Calculated properties

C substituting for Si at the Σ3 (112)[1-10] symmetric tilt grain boundary in fluorite CoSi2, 0.96 solutes per nm² of boundary; RPBE (remark: not checked against measurements); segregation energy relative to the equivalent site in bulk CoSi2 (negative if bound), most stable site: -0.68 eV